DFT results

rev-vdW-DF2 gives Pt(cyclo[CCHCHCHCH]) adsorbed on Si-terminated PtSi(011) (axes b < a < c) a shortest Pt-Si distance (adsorbate Pt, surface Si) of 2.32 Å, a shortest bond from adsorbate Pt to surface Pt of 2.77 Å, a shortest C-Si distance (adsorbate C, surface Si) of 1.89 Å, a r_max(C–C), adsorbate-internal bonds of 1.54 Å and a d_max(Pt-C) within the adsorbate of 2.36 Å.